DFT results

intermetallic HfRhPdGa (I$\bar{4}$m2) / DFT-r2SCAN / incompressibility: 188 GPa
Sb$_2$(PO$_4$)$_3$ (R$\bar{3}$) / DFT-r2SCAN / formation energy per atom: -1.97 eV/atom
La4RuZn (C2/c) / DFT-r2SCAN / ⟨q$_{Bader}$⟩(La): 0.95 e / ⟨q$_{Bader}$⟩(Ru): -2.05 e / ⟨q$_{Bader}$⟩(Zn): -1.75 e
intermetallic La$_8$NiAg$_2$ (C2/m) / DFT-r2SCAN / reflectivity at 450 nm: 61 % / reflectivity at 550 nm: 67 % / reflectivity at 633 nm: 67 % / reflectivity at 650 nm: 67 %
niobium manganese silicide Nb$_3$Mn$_8$Si (P3m1) / DFT-r2SCAN / Nb 4d PDOS per atom integrated over occupied states: 4.4 / occupied Nb 4d band center relative to the Fermi level: -2.27 eV / Mn 3d PDOS per atom integrated over occupied states: 5.8 / occupied Mn 3d band center relative to the Fermi level: -2.65 eV / Si 3p PDOS per atom integrated over occupied states: 3.1 / occupied Si 3p band center relative to the Fermi level: -4.11 eV
Ba$_4$TeSe$_3$ (Pmmm) / r²SCAN+rVV10 / bulk modulus divided by modulus of rigidity: 1.72 / longitudinal wave speed c$_L$: 3.67 km s⁻¹ / shear-wave speed c$_s$: 2.10 km s⁻¹ / average sound velocity: 2.33 km s⁻¹ / Debye temperature: 207 K / κ$_{ph}$,min: 0.39 W m⁻¹ K⁻¹
HfNbP (Pnma) / DFT-r2SCAN / density of states at the Fermi level: 0.45 per eV per atom
Ca$_2$SiS$_4$ (Fddd) / DFT-r2SCAN / energy offset between the first and second valence bands: 0.28 eV